{"compound": "VNiSi(100) surface", "space_group": "Pnma, #62", "system": "11.8 Å film", "method": "DFT-PBEsol", "remark": "doubtful: the cells may be in different spin or electronic states, so their differences needn't come from the stated change", "γ_surf [J/m²]": 3.28}
{"compound": "MgCdTe2(110) surface", "space_group": "Pmc2_1, #26", "system": "11.9 Å film", "method": "BLYP+D3(BJ)", "remark": "doubtful: it includes the strain energy of another functional's geometry", "γ_surf [J/m²]": 0.51}
{"compound": "HfCoGe(001) surface", "space_group": "Pnma, #62", "system": "10.7 Å film", "method": "DFT (r2SCAN)", "γ_surf [J/m²]": 2.64}
{"compound": "SrAuBi2(100) surface", "space_group": "P4/nmm, #129", "system": "7.1 Å film", "method": "hybrid DFT (HSE06)", "remark": "doubtful: it includes the strain energy of another functional's geometry", "γ_surf [J/m²]": 0.46}
{"compound": "In2GaP2As(010) surface", "space_group": "Cm, #8", "system": "6.1 Å film", "method": "DFT (r2SCAN)", "γ_surf [J/m²]": 0.73}
{"compound": "LaPtGe3(110) surface", "space_group": "P2/m, #10", "system": "12.0 Å film", "method": "DFT-PBEsol", "remark": "doubtful: the cells may differ in a second way, such as a distortion that only some of them made, so their differences needn't come from the stated change", "γ_surf [J/m²]": 0.98}
{"compound": "Zr2NiGe2(010) surface", "space_group": "C2/m, #12", "system": "7.9 Å film", "method": "hybrid DFT (HSE06)", "remark": "doubtful: it includes the strain energy of another functional's geometry", "γ_surf [J/m²]": 2.25}
{"compound": "Sr3IrN3", "space_group": "P63/m", "system": "(0001) surface, 13.1 Å film", "method": "r2SCAN+D3(BJ)", "γ_surf [J/m²]": 0.89}
{"compound": "CsSrBr3(11-20) surface", "space_group": "R-3, #148", "system": "8.1 Å film", "method": "BLYP", "remark": "doubtful: it includes the strain energy of another functional's geometry", "γ_surf [J/m²]": 0.13}
{"compound": "RbAg3Se2", "space_group": "C2/m", "system": "(100) surface, 15.0 Å film", "method": "r2SCAN+SOC", "remark": "doubtful: it includes the strain energy of another functional's geometry", "γ_surf [J/m²]": 0.48}
{"compound": "Ag3Cu4(11-20) surface", "space_group": "R-3m, #166", "system": "5.5 Å film", "method": "MACE-MPA-0 (machine-learned potential)", "γ_surf [J/m²]": 0.98}
{"compound": "NbPd2Al3", "space_group": "P4/mmm", "system": "(101) surface, 5.6 Å film", "method": "r2SCAN+SOC", "remark": "doubtful: it includes the strain energy of another functional's geometry", "γ_surf [J/m²]": 1.84}
{"compound": "BaHfS3", "space_group": "R-3c", "system": "(10-10) surface, 4.1 Å film", "method": "PET-MAD-S 1.6 (machine-learned potential)", "γ_surf [J/m²]": 0.50}
{"compound": "In4P2AsSb(11-20) surface", "space_group": "P3m1, #156", "system": "10.7 Å film", "method": "HISS", "remark": "doubtful: it includes the strain energy of another functional's geometry", "γ_surf [J/m²]": 0.48}
{"compound": "TaPd2(001) surface", "space_group": "I4/mmm, #139", "system": "8.4 Å film", "method": "PET-MAD-S 1.6 (machine-learned potential)", "γ_surf [J/m²]": 2.01}
{"compound": "Zr5TiZn6", "space_group": "Cmmm", "system": "(010) surface, 6.9 Å film", "method": "r2SCAN+rVV10", "γ_surf [J/m²]": 2.02}